Simulation summary

amorphous Si55P30K15 oxide was studied in r2SCAN (remark: a learned potential made the glass), where its DC dielectric constant equals 4.77.
non-crystalline Si0.54Al0.26La0.2O0.641N0.753 was studied in r2SCAN with HSE06's shift (remark: a learned potential made the glass), where its refractive index (633 nm) equals 1.960.
Within r2SCAN, amorphous Ge25Sb11Si5Se59 (remark: a learned potential made the glass) is found to have a DC dielectric constant of 16.2.
Within r2SCAN, non-crystalline Si20C35H45 (density 2.298 g/cm³) (remark: a learned potential made the glass) is found to have a DC dielectric constant of 6.51.
amorphous Sb41Te31Se23S5 was studied in r2SCAN+rVV10 (remark: a learned potential made the glass), where its material density equals 5.464 g/cm³, its Young's modulus of elasticity equals 18.2 GPa, its mean coordination equals 2.61, its average bond length equals 2.767 angstrom and its per-atom formation energy equals -0.0911 eV per atom.
non-crystalline 62ZrO2·38TiO2 was studied in r2SCAN+rVV10 (remark: a learned potential made the glass), where its material density equals 4.978 g/cm³, its Young's modulus of elasticity equals 139 GPa, its avg. CN of cations equals 6.31, its average bond length equals 2.072 angstrom and its per-atom formation energy equals -3.53 eV per atom.
amorphous H50C33Si11O6 at 2.115 g/cm³ was studied in r2SCAN (remark: a learned potential made the glass), where its DC dielectric constant equals 5.41.
Within r2SCAN with HSE06's shift, amorphous Si21Sb15Te64 (remark: a learned potential made the glass) is found to have a refractive index (1550 nm) of 3.422.
Within r2SCAN with HSE06's shift, non-crystalline In15Ge25Te33Se27 (remark: a learned potential made the glass; this method failed a lab check: Tauc gap, between like materials) is found to have a calculated Tauc gap energy ET of 0.838 eV.
Within r2SCAN with HSE06's shift, non-crystalline Ge47Se53 (remark: a learned potential made the glass) is found to have a refractive index (1550 nm) of 3.315.
non-crystalline Ge28Se72 was studied in r2SCAN with HSE06's shift (remark: a learned potential made the glass; this method failed a lab check: Tauc gap, between like materials), where its calculated Tauc gap energy ET equals 1.76 eV.
non-crystalline Ge37Sb32Te26Se5 was studied in r2SCAN with HSE06's shift (remark: a learned potential made the glass), where its refractive index (1550 nm) equals 5.309.
Within r2SCAN, non-crystalline Mo54B40P6 (remark: a learned potential made the glass) is found to have a material density of 8.185 g/cm³, an average bond length of 2.538 angstrom and a per-atom formation energy of -0.133 eV per atom.
Within r2SCAN+rVV10, non-crystalline Si0.62Mg0.29B0.09O0.867N0.532 (remark: a learned potential made the glass) is found to have an average bond length of 1.796 angstrom and a per-atom formation energy of -2.19 eV per atom.
Within r2SCAN, non-crystalline Si0.51Y0.3Al0.19O0.877N0.585 (remark: a learned potential made the glass) is found to have a DC dielectric constant of 11.6.
amorphous B44Si30Al26 oxynitride with 23% N was studied in r2SCAN+rVV10 (remark: a learned potential made the glass), where its material density equals 2.425 g/cm³, its Young's modulus of elasticity equals 83.3 GPa, its avg. CN of cations equals 3.62, its average bond length equals 1.613 angstrom and its per-atom formation energy equals -2.35 eV per atom.
Within r2SCAN+rVV10, non-crystalline 81SiO2·13.1B2O3·6P2O5 (remark: a learned potential made the glass) is found to have a material density of 2.141 g/cm³, a Young's modulus of elasticity of 50.6 GPa, an avg. CN of cations of 3.79, an average bond length of 1.569 angstrom and a per-atom formation energy of -2.79 eV per atom.
non-crystalline 80SiO2·8.6Al2O3·5.7B2O3·5.7MgO was studied in r2SCAN+rVV10 (remark: a learned potential made the glass), where its material density equals 2.211 g/cm³, its Young's modulus of elasticity equals 62.4 GPa, its avg. CN of cations equals 3.95, its average bond length equals 1.648 angstrom and its per-atom formation energy equals -2.93 eV per atom.
amorphous As28Sb8Te40Se24 was studied in r2SCAN with HSE06's shift (remark: a learned potential made the glass), where its refractive index (1550 nm) equals 3.907.
non-crystalline Ge9As41Sb11Te39 was studied in r2SCAN (remark: a learned potential made the glass), where its DC dielectric constant equals 26.8.
non-crystalline Si0.44B0.36Y0.2O1.251N0.313 was studied in r2SCAN with HSE06's shift (remark: a learned potential made the glass), where its calculated Tauc gap energy ET equals 5.23 eV and its refractive index (633 nm) equals 1.691.
Within HSE06, non-crystalline Si0.93Mg0.07O1.501N0.286 (remark: a learned potential made the glass) is found to have a calculated gap with tail states of 4.91 eV.
non-crystalline 66.7SiO2·28.7B2O3·4.7Al2O3 was studied in r2SCAN+rVV10 (remark: a learned potential made the glass), where its material density equals 2.023 g/cm³, its Young's modulus of elasticity equals 43.0 GPa, its avg. CN of cations equals 3.57, its average bond length equals 1.535 angstrom and its per-atom formation energy equals -2.79 eV per atom.
non-crystalline Sn15Ge35As15Te35 was studied in r2SCAN with HSE06's shift (remark: a learned potential made the glass), where its refractive index (1550 nm) equals 4.850.
Within r2SCAN+rVV10, non-crystalline 81TiO2·19Nb2O5 (remark: a learned potential made the glass) is found to have a material density of 4.122 g/cm³, a Young's modulus of elasticity of 105 GPa, an avg. CN of cations of 5.64, an average bond length of 1.944 angstrom and a per-atom formation energy of -3.13 eV per atom.
Within r2SCAN with HSE06's shift, amorphous Zr50Ti40Nb10 oxide (remark: a learned potential made the glass) is found to have a calculated Tauc gap energy ET of 4.24 eV and a refractive index (633 nm) of 2.265.
a-Ca68Zr20Mg5B7 was studied in r2SCAN (remark: a learned potential made the glass), where its material density equals 2.214 g/cm³, its mean coordination equals 12.0, its average bond length equals 3.652 angstrom and its per-atom formation energy equals 0.101 eV per atom.
non-crystalline 87.6SiO2·12.4Na2O was studied in r2SCAN+rVV10 (remark: a learned potential made the glass), where its material density equals 2.303 g/cm³, its Young's modulus of elasticity equals 58.6 GPa, its avg. CN of cations equals 4.22, its average bond length equals 1.833 angstrom and its per-atom formation energy equals -2.87 eV per atom.
Within r2SCAN+rVV10, non-crystalline Ge20Sb50Te30 (remark: a learned potential made the glass) is found to have a material density of 5.872 g/cm³, a Young's modulus of elasticity of 28.2 GPa, a mean coordination of 2.99, an average bond length of 2.794 angstrom and a per-atom formation energy of 0.0914 eV per atom.
Within r2SCAN, non-crystalline 87TiO2·13TeO2 (remark: a learned potential made the glass) is found to have a DC dielectric constant of 31.1.
non-crystalline As5Te59Se36 was studied in r2SCAN+rVV10 (remark: a learned potential made the glass), where its material density equals 5.306 g/cm³, its Young's modulus of elasticity equals 16.3 GPa, its mean coordination equals 2.24, its average bond length equals 2.670 angstrom and its per-atom formation energy equals 0.101 eV per atom.
Within r2SCAN with HSE06's shift, non-crystalline Ge20Sb28Te5Se47 (remark: a learned potential made the glass) is found to have a refractive index (1550 nm) of 3.570.